formula; case; method; remark; relative energy of the final state (zero = neutral passivated site alone + H2O gas) [eV]
threefold-coordinated Si atom bonded to two O and one Si near the interface of SiO2 on Si0.75Ge0.25(110) strained to the in-plane lattice constant of Si; 1.4 Å into the amorphous SiO2 from interface 1, total charge 0, reaction: Si-F + H2O → Si-OH + HF; r2SCAN; "one path at one site in one model; an end point may not be fully relaxed; not checked against measurements"; 0.14
Ge•(Si₂Ge) dangling bond near the relaxed Si0.25Ge0.75(001)/SiO2 boundary; 0.9 Å into the Si0.25Ge0.75 from interface 1, total charge 0, reaction: Ge-H + H2O → Ge-OH + H2; HISS; "one path at one site in one model; the products have a lower arrangement; not checked against measurements"; 0.89